DFT results

1. a-InGaZnO4 at a low density of 5.24 g/cm³, O atom (bonded to 2 Ga and 1 Zn; 2.93 Å from the defect) at an O vacancy holding one H (charge +1; as H on metal; the missing O was bonded to 2 Ga and 1 Zn; nearest metals Ga at 1.8 Å, Ga at 1.9 Å, Zn at 2.6 Å, Zn at 3.0 Å and Zn at 3.2 Å): HSE06 on r2SCAN geometries (remark: such values missed their lab check; a learned potential made the glass) C_Q(¹⁷O) 5.24 MHz
2. Mo(110) slab with a p(2×1) array of O adatoms in threefold-coordinated hollows (½ monolayer), C atom (bonded to 3 H and C; 3.8 Å above the adsorbate-free surface's top heavy atom) of intact adsorbed acetylacetone (enol), adsorbed at a surface density of 0.89 × 10¹⁴ per cm²: r2SCAN ΔSCF on r2SCAN+rVV10 geometries (remark: not checked against measurements; at best metastable, as a reacted form is lower; the hole is probably overscreened in this small cell) core-level C 1s binding-energy shift (relative to C bonded to 3 H and C in gaseous Hacac, 1.49 Å from its heavy neighbour, after adding the adsorbate-free surface's work function) -0.46 eV, final-state (screening) part of the C 1s shift (relative to C bonded to 3 H and C in gaseous Hacac, 1.49 Å from its heavy neighbour, after adding the adsorbate-free surface's work function) -1.70 eV
3. Ge–Si bond oxidation in Ge(SiH3)3-SiH3 (SiGe model cluster) by aqueous HO2⁻, 3 additional explicit water molecules, 1 M etchant, stepwise oxidation: LC-ωPBE-D3(BJ)/SMD//B3LYP-D4 (remark: this method missed its lab check; the vibrations don't confirm a saddle) ΔG_TS1 relative to the sum of the isolated reactants (Si–O bond making, T = 25 °C) 38.4 kJ mol⁻¹
4. interstitial vanadium inside the layer in free-standing monolayer 2H-MoS2: HSE06 (remark: the same atoms are lower as another defect; not checked against measurements) binding energy of the free neutral atom to the sheet (positive if bound) 0.05 eV
5. BaAg2 (No. 191), r2SCAN-relaxed structure: r2SCAN with spin–orbit coupling product of bulk resistivity and electron mean free path for current along a, with constant mean free path 19.7 ×10⁻¹⁶ Ω m², ρλ along the c axis at constant λ 33.1 ×10⁻¹⁶ Ω m², ρλ (constant λ, from direction-averaged σ) 22.8 ×10⁻¹⁶ Ω m²
6. chlorinated m-HfO2(-111) with 9.2 Cl/nm², reaction Hf* + 4 Cl* + 2 CH3CN(g) → Hf vacancy + HfCl4(CH3CN)2(g) at a top Hf atom (originally bonded to 4 O and 3 Cl), surface unit cell of 1.31 nm²: rev-vdW-DF2//r2SCAN+rVV10 (remark: not checked against measurements; includes the strain of a crowded layer; may include a rearrangement of the surface) overall energy of reaction per atom etched -0.43 eV
7. RhAl (Pm-3m), Rh on Al's site: PBEsol + dilute-defect thermodynamics (remark: not checked against measurements) low-temperature effective formation energy at exact stoichiometry 2.29 eV
8. P substituting for W at the (112)[1-10] symmetric tilt grain boundary in C11b WSi2, one solute atom per 0.82 nm²: r2SCAN (remark: not checked against measurements; the solute relaxes over 1 Å off that site) minimum segregation energy over all sites, relative to a substitutional site in bulk WSi2 (negative if bound) -2.57 eV
9. added Ag atom in a-Ta36Si14N50, atom relaxed after insertion at the largest voids, unweighted mean over sites: PBEsol on r2SCAN geometries (remark: the same calculation in r2SCAN missed its lab check; a learned potential made the glass; other atoms move most in some hops; some hops don't start from their lowest state; the glass settled further at some sites; single hops understate the barrier to diffusion) lowest hopping barrier (single jump) 1.63 eV, E_sol(TS) of the lowest-barrier hop, ref. bulk Ag 2.91 eV
10. amorphous In2O3 (a-In2O3), O atom (bonded to 4 In; 2.77 Å from the defect) at interstitial H (charge +1; as a hydroxyl; nearest metals In at 2.6 Å, In at 2.7 Å, In at 2.8 Å, In at 2.9 Å and In at 3.1 Å): LAK on r2SCAN geometries (remark: such values missed their lab check; a learned potential made the glass) C_Q(¹⁷O) 1.55 MHz
11. gas-phase reaction BEt3 + HF → BEt2F + C2H6: PBE0-D3(BJ) enthalpy of reaction at 298 K -141.8 kJ mol⁻¹, reaction entropy at 298 K and 1 bar 22 J/(mol K)
12. CH3C(O)NCH* dissociation to CH3C(O)NC* + H* at the (111) surface of rhodium: harmonic transition-state theory on optB88-vdW//rev-vdW-DF2 (remark: the same calculation in rev-vdW-DF2 missed its lab check on barriers; the saddle has no imaginary mode on a rigid slab) log10(k_f/s⁻¹) at 200 °C 9.5, log10(k_f/s⁻¹) at 300 °C 10.2, log10(k_f/s⁻¹) at 400 °C 10.7, log10 of the reverse rate constant in s⁻¹ at 300 °C, per site at unit coverages 5.7
13. the reaction Ta((CH3)3CNH)(NH3)* → Ta((CH3)3CNH2)(NH2)* on N-terminated ε-TaN(10-11): harmonic transition-state theory on r2SCAN+rVV10//rev-vdW-DF2 (remark: the same calculation in rev-vdW-DF2 missed its lab check on barriers) log10(k_f/s⁻¹) at 200 °C 2.0, log10(k_f/s⁻¹) at 300 °C 3.8, log10(k_f/s⁻¹) at 400 °C 5.2, log10 of the reverse rate constant in s⁻¹ at 300 °C 4.1
14. alpha-quartz GeO2 (No. 152), migration of the B interstitial, path: the lowest for long-range travel, charge +1: r2SCAN (remark: not checked against measurements) diffusion barrier at -1.5% volume change under isotropic (hydrostatic) strain 2.730 eV, diffusion barrier at +1.5% volume change under isotropic (hydrostatic) strain 2.763 eV, migration energy at -2% biaxial strain in the (001) plane 2.616 eV, migration energy at +2% biaxial strain in the (001) plane 2.873 eV, diffusion barrier for the most favourable orientation under uniaxial [100] loading, strain -1% 2.748 eV, diffusion barrier for the most favourable orientation under uniaxial [100] loading, strain +1% 2.796 eV
15. Hf0.5Zr0.5O2 (polar orthorhombic Pca2₁) doped with Ca on 3.12% of the cation sublattice and charge-balanced by vacancies on 1.56% of O sites, (111) film, -1% biaxial strain, Zr16Hf15CaO63 SQS cell, homogeneous polarization switching via the tetragonal phase: r2SCAN+rVV10 average displacement of the anions with respect to the cations 0.544 angstrom, path-averaged dynamical charge of the anion -1.97 e
16. amorphous Si3N4 with 4.3 NH2 and 4.3 NH per nm², carrying the product of Mo(PhEt)2 → Mo(PhEt)* + PhEt, reaction Mo(PhEt)* + H2 → MoH(PhEt·H)*, 1.16 nm² surface unit cell: r2SCAN+rVV10 (remark: its edge-sharing tetrahedra may be unusually reactive; one patch of a glass that a learned potential made; other bonds change too; the path runs on past a lower product; the precursor's own reaction is doubtful; the reference surface relaxed to a lower form; the slab has a lower form) newly formed H-C bond length in the product 1.10 angstrom, newly formed Mo-H bond length in the product 1.72 angstrom